First-principles data

Task: estimate the r2SCAN with spin–orbit coupling result for trigonal Pa2BaS6 (P-31m).
Answer: valence-band spin splitting 0.00 meV, valence-band linear Rashba/Dresselhaus spin-splitting coefficient 0.00 eV Å, spin splitting of the conduction band 0.00 meV and conduction-band spin-splitting constant α 0.00 eV Å

Task: estimate the r2SCAN with spin–orbit coupling result for monoclinic ordered Cs0.5Rb0.5TlCl2 (P2/m).
Answer: valence-band spin splitting 0.00 meV, valence-band linear Rashba/Dresselhaus spin-splitting coefficient 0.00 eV Å, spin splitting of the conduction band 0.00 meV and conduction-band spin-splitting constant α 0.00 eV Å

Q: What does r2SCAN with spin–orbit coupling give for trigonal ordered Cs0.5K1.5CdH4 (P-3m1)?
A: The valence-band spin splitting is 0.00 meV, the valence-band linear Rashba/Dresselhaus spin-splitting coefficient is 0.00 eV Å, the spin splitting of the conduction band is 0.00 meV and the conduction-band spin-splitting constant α is 0.00 eV Å.

Q: What does r2SCAN with spin–orbit coupling give for magnetoplumbite-type strontium dodecaaluminate?
A: The valence-band spin splitting is 0.00 meV, the valence-band linear Rashba/Dresselhaus spin-splitting coefficient is 0.00 eV Å, the spin splitting of the conduction band is 0.00 meV and the conduction-band spin-splitting constant α is 0.00 eV Å.